{"formula": "amorphous InGaZnO4 of low density (5.24 g/cm³)", "case": "Zn atom (neighbours O at 1.99, 2.03, 2.08 and 2.09 Å; H at 1.83 Å; nearest metal Zn at 2.93 Å; 1.83 Å from the defect) at interstitial H (charge -1; as H on metal; nearest metals Zn at 1.8 Å, In at 1.9 Å, Zn at 2.7 Å, Ga at 2.7 Å and In at 2.8 Å)", "xc": "r2SCAN", "remark": "such values missed their lab check; a learned potential made the glass; usually not the lowest form at this charge; includes a lasting rearrangement of the glass", "⁶⁷Zn quadrupolar coupling constant C_Q [MHz]": 14.2, "electric-field-gradient (EFG) asymmetry η": 0.52}